First-principles data

α-Li4Zn(PO4)2
functional: DFT-r2SCAN
effective hole mass along a direction tilted 3° from the c axis: 5.5 m₀
hole effective mass at 3° from the normal to the bc plane: 13 m₀
hole effective mass along [010]: 14 m₀

Na6ZnBr6Cl2 (Fm-3m)
functional: r2SCAN+rVV10
formation energy per atom: -1.71 eV per atom

LiTmIn2Cl6 (P2_1/c, monoclinic)
functional: r2SCAN+rVV10 shifted to the HSE06 gap
remark: 4f levels left out
energy at which direct absorption first reaches 1 per micrometre: 4.32 eV
calculated absorption edge offset above Eg: 0.06 eV
energy at which direct absorption first reaches 10 per micrometre: 4.61 eV
direct contribution to the absorption coefficient at 589 nm: 0.00 per μm
maximum theoretical PV efficiency for a 0.5-micrometer-thick absorber (direct absorption only): 0.0 %

K2CoWO2(PO4)2 (P4_12_12, tetragonal)
functional: r2SCAN+U
average net Bader charge per K atom: 0.89 e
average net Bader charge per Co atom: 1.50 e
average net Bader charge per W atom: 3.21 e
average net Bader charge per P atom: 3.88 e
average net Bader charge per O atom: -1.42 e

YPt3B (P2_1/m, monoclinic)
functional: DFT-r2SCAN
unscreened plasma energy of the conduction electrons: 3.37 eV
unscreened plasma energy (minimum over polarisation directions): 2.18 eV
plasmonic quality factor −ε1/ε2 at 633 nm: 0.01
solar energy absorption of an opaque layer: 44 %
luminous transmittance of a 10 nm thick film: 25 %
hyperbolic bandwidth: 0.00 eV

PdAlCr4S8 (I-4m2, tetragonal)
functional: DFT-r2SCAN
formation energy per atom: -1.00 eV per atom

Rb2Zn2Si8O19 (C2)
functional: DFT-HSE06
calculated energy gap: 6.22 eV

HfP2S6 (P42/m)
functional: DFT-r2SCAN
ΔE_hull: 25 meV per atom
cohesive energy (E_coh): 4.20 eV per atom
theoretical density: 3.28 g cm⁻³
DFT+SOC formation energy: -0.774 eV per atom

CaAgSb (P6_3/mmc, hexagonal)
functional: r2SCAN+rVV10
distance between the nearest silver and antimony atoms: 2.71 angstrom
distance between the nearest calcium and antimony atoms: 3.36 angstrom

ScCrPd14 (P4/mmm, tetragonal)
functional: DFT-r2SCAN
magnitude of CQ(Cr): 4.42 MHz
highest zero-field quadrupole resonance frequency of the Cr nuclei: 2.21 MHz

C15H13N3O3 (P-1)
functional: DFT-HSE06
calculated energy gap: 2.47 eV

K4U3NpO12 (Im-3m)
functional: r2SCAN+U
ΔE_hull: 10 meV per atom
theoretical density: 6.77 g cm⁻³

Pd20Te7 (R-3)
functional: DFT-r2SCAN
C11: 155 GPa
C12: 106 GPa
C13: 109 GPa
C33: 158 GPa
C44: 22.5 GPa
C14: 4.5 GPa

Ba3H5I (Cmcm, orthorhombic)
functional: DFT-r2SCAN
average net Bader charge per Ba atom: 1.44 e
average net Bader charge per H atom: -0.71 e
average net Bader charge per I atom: -0.77 e

Sr2GaSi3 (Fmmm, orthorhombic)
functional: DFT-r2SCAN
reflectivity for light of wavelength 450 nm: 35 %
reflectivity for light of wavelength 550 nm: 27 %
reflectivity for light of wavelength 633 nm: 28 %
reflectivity for light of wavelength 650 nm: 33 %

Ba2Sr4Bi3O2 (I4/mmm, tetragonal)
functional: r2SCAN+rVV10
Drude plasma energy ħΩ_p: 1.81 eV
Fermi velocity vF (rms): 2.83 ×10⁵ m/s
product of electrical resistivity ρ and carrier mean free path λ: 49.1 ×10⁻¹⁶ Ω m²
ωp,min: 0.75 eV
largest principal plasma frequency: 2.15 eV
ρ0λ along the best axis: 34.7 ×10⁻¹⁶ Ω m²

AgCdSb (F-43m)
functional: r2SCAN+rVV10
ε″ (interband, 0.5 eV): 0.70
ε″ (interband, 0.75 eV): 0.81
ε″ (interband, 1 eV): 4.3
ε″ (interband, 1.25 eV): 9.8
ε″ (interband, 1.5 eV): 17
ε″ (interband, 2 eV): 24

Y4Mg (I4/mmm, tetragonal)
functional: DFT-r2SCAN
g(EF): 0.86 per eV per atom

Fe4Pt15Cu (P4/mmm)
functional: DFT-r2SCAN
average Bader volume per Fe atom: 9.5 Å³
average Bader volume per Pt atom: 16.3 Å³
average Bader volume per Cu atom: 10.1 Å³

ScPdZn2 (Cmcm, orthorhombic)
functional: DFT-r2SCAN
Re εr at 633 nm wavelength: -4.7
imaginary part of the dielectric constant at a wavelength of 633 nm: 17

MgSnSb2 (I-42d, tetragonal)
functional: DFT-HSE06
calculated lowest direct bandgap: 1.03 eV
calculated band gap with SOC: 0.81 eV
calculated minimum direct band gap with spin-orbit coupling: 0.81 eV

PtGeS (P2_13, cubic)
functional: r2SCAN shifted to the HSE06 gap
direct contribution to the absorption coefficient at 589 nm: 16 per μm
maximum theoretical PV efficiency for a 0.5-micrometer-thick absorber (direct absorption only): 18.2 %

TlCd3Cl7 (C2/m, monoclinic)
functional: r2SCAN+rVV10
V/N: 24.4 Å^3/atom

Rb2KBP2 (C2/c, monoclinic)
functional: r2SCAN+rVV10
ΔE_hull: 9 meV per atom
cohesive energy (E_coh): 3.20 eV per atom
theoretical density: 2.55 g cm⁻³

K2CuAsBr6 (Fm-3m)
functional: r2SCAN+rVV10
electron DOS mass mde: 0.65 m₀
effective conduction band density of states (300 K): 1.3e+19 cm⁻³
energy offset of the second conduction band from the first: 2.53 eV
effective mass of holes: 0.35 m₀
hole DOS effective mass: 0.96 m₀
valence band effective density of states Nv at 300 K: 2.4e+19 cm⁻³

Mg3InSn4 (P4/mmm, tetragonal)
functional: DFT-r2SCAN
Re εr at 633 nm wavelength: -30
imaginary part of the dielectric constant at a wavelength of 633 nm: 24

ScHfNiRh (F-43m)
functional: DFT-r2SCAN
C11: 209 GPa
C12: 127 GPa
C44: 54.7 GPa

TlHoCoCl6 (P312, trigonal)
functional: r2SCAN+U+rVV10 shifted to the HSE06 gap
no(589 nm): 1.83
c-axis refractive index at 589 nm: 1.84

Ba6Sr2RhPd (Fm-3m, cubic)
functional: DFT-r2SCAN
remark: metallic, and in good metals electrons carry most of the heat
B/G ratio: 1.61
speed of longitudinal sound waves: 2.62 km s⁻¹
vt: 1.53 km s⁻¹
mean sound velocity vm: 1.69 km s⁻¹
Debye temperature TD: 136 K
minimum lattice thermal conductivity: 0.23 W m⁻¹ K⁻¹

Nd3BeCrS7 (P6_3, hexagonal)
functional: DFT-r2SCAN
remark: 4f levels left out
ΔE_hull: 32 meV per atom
theoretical density: 4.64 g cm⁻³
net magnetisation without the 4f contribution: 0.00 μB per formula unit

RbInAs2O7 (P-1)
functional: DFT-r2SCAN
electron DOS mass mde: 0.44 m₀
effective conduction band density of states (300 K): 7.4e+18 cm⁻³
energy offset of the second conduction band from the first: 1.47 eV
effective mass of holes: 35 m₀
hole DOS effective mass: 16 m₀
valence band effective density of states Nv at 300 K: 1.7e+21 cm⁻³

C12H14CuO7P2 (C2/c, monoclinic)
functional: r2SCAN+rVV10
me* along c: 23 m₀